First-principles data

HSE gives the (01-15) facet of MnBa2B6O12 (R-3) (top layer O, then O, O and B, from the bulk band edges) an ionization potential (IP) of 5.83 eV.
HSE predicts that the (100) surface of cubic perovskite CsHgF3 (Pm-3m) (ending in half a plane of CsF over HgF2, from the bulk band edges) has an ionization potential (IP) of 6.26 eV.